{"compound": "amorphous InGaZnO4 (cooled at 3 K/ps)", "system": "Zn atom (bonded to 4 O; 2.90 Å from the defect) at an O vacancy (charge 0; the missing O was bonded to 3 In; nearest metals In at 1.9 Å, In at 2.0 Å, In at 2.1 Å, Zn at 2.9 Å and Ga at 3.4 Å)", "method": "HSE06 on r2SCAN geometries", "remark": "such values missed their lab check; a learned potential made the glass", "nuclear quadrupole coupling constant C_Q of ⁶⁷Zn [MHz]": 18.7}